[DFT (r2SCAN)] Be3Mn4Si3O12S (P-43n) (remark: not the ground state): Poisson's ratio (Voigt–Reuss–Hill average) = 0.334, longitudinal sound velocity v_l (polycrystalline) = 7.606 km s⁻¹, polycrystalline shear wave velocity = 3.799 km s⁻¹, θ_D from elastic constants = 549.4 K
[DFT (PBEsol)] orthorhombic zirconium titanium oxide Zr₂TiO₄ (Fmmm, no. 69): average DOS within approximately ±0.4 eV of the Fermi level = 0.337 states/eV per atom, mixing energy relative to Ti₃O₄ and Zr₃O₄ in the I4/mmm structure = 29.16 meV/atom